DFT results

Compound, Space group, System, Theory, Remark, Lowest eigenvalue of the saddle-point elastic dipole tensor relative to the orientation-averaged ground state (positive for lattice expansion) [eV], Intermediate principal value of the saddle-point elastic dipole tensor relative to the orientation-averaged ground state (positive = expansive) [eV], Largest principal value of the saddle-point elastic dipole tensor relative to the orientationally averaged ground-state dipole tensor (positive for lattice expansion) [eV]
wurtzite AlN, P63mc, "Mg migration by the interstitial mechanism, path: the lowest for long-range travel within one plane, charge +2", PBEsol, a rival form or path lies close; not checked against measurements, -1.0, 1.3, 4.7
zinc-blende gallium monophosphide, -, "Mg_i diffusion, path: the lowest for long-range travel, charge +2", PBEsol, not checked against measurements, -2.5, 3.5, 3.5